DFT results

HSE06 on r²SCAN+rVV10 geometries run on P42/nmc tetragonal ZrO2, Gd on 6.25% of cation sites, compensating O vacancies on 1.56% of O sites, Zr30Gd2O63 SQS supercell, one configuration, matched to the polar phase's (111) plane at +3% biaxial strain, own lowest-energy orientation (remark: not checked against measurements; the tetragonal cell is distorted, and is tetragonal only on average; 4f levels left out) finished: calculated energy gap (counting any defect levels) = 5.5 eV
HSE06 hybrid DFT run on SiO2/Si(001) (model 2), O atom (bonded to 2 Si at 1.62 to 1.64 Å with an angle of 144°; 3.5 Å from the defect's centre; 2.8 Å into the Si from the interface) at a regular Si-Si bond with added H (charge 0; spin moment 1 μB; 1.8 Å into the Si from the interface) in a stack (remark: one small model of the interface; atoms move off their sites; the passivant doesn't stay bonded at the defect; the named bond stays whole, and another breaks) finished: ground-state IAO charge of O = -0.89 e